Calculated properties

- Ga8Cu3Ge4 in C2, no. 5: PET-OMat-S (machine-learned potential) bulk modulus 61 GPa
- Pb2IrLiO6 in R3, no. 146, Bi-for-Pb substitution (site 2 of 2), 1 in 8: vdW-DF3-opt1 density of states within about 0.4 eV of the Fermi level 0.383 states/eV per atom
- Ni2TaTiSi2 in Amm2, no. 38, (0 1 0) surface, 3.9 Å film: PET-OMat-S (machine-learned potential) surface energy 2.03 J/m²
- cesium manganese bromide in P63/mmc, no. 194, neutral missing Br atom, 30-atom cell: PBEsol+DMFT (remark: not the ground state) largest lasting moment of a d shell in the paramagnet 4.869 μB, largest instantaneous moment of a d shell 4.882 μB
- Al5RuTi in P4/mmm, no. 123, neutral Ru-on-Al antisite defect (11-fold site), 28-atom cell: DFT-LDA density of states within about 0.4 eV of the Fermi level 0.483 states/eV per atom
- Zr3S2Se4, sheet: DFT-LDA ionization potential 6.00 eV
- LaMn2BSi2 in P4/mmm: HSE density of states within about 0.4 eV of the Fermi level 0.205 states/eV per atom, spin polarisation near the Fermi level -2.50 %, largest spin moment on one atom 3.002 μB
- Zn5Pt5La2 in Pmmm, no. 47, neutral missing Zn atom (next to 4 Pt and 4 Zn), 24-atom cell, from the pure elements: HSE (remark: doubtful: it includes the strain energy of another functional's geometry) defect formation energy 1.47 eV
- Zn2CuPd6 in Fmmm, no. 69, neutral missing Zn atom, 27-atom cell, from the pure elements: r²SCAN defect formation energy 2.56 eV
- Al2MnGe in Cmcm, no. 63, (0 0 1) surface, 7.9 Å film: HSE12 (remark: doubtful: it includes the strain energy of another functional's geometry) surface energy 1.26 J/m²
- Ti3Nb2Al2 in R-3m, neutral Al-on-Ti antisite (next to 4 Al, 6 Nb and 4 Ti), 28-atom cell, from the pure elements: OFR2 (remark: doubtful: it includes the strain energy of another functional's geometry) defect formation energy -0.36 eV
- MgCd3SeTe3 in P3m1, (11-20) surface, 9.0 Å film: SevenNet-0 (machine-learned potential) surface energy 0.17 J/m²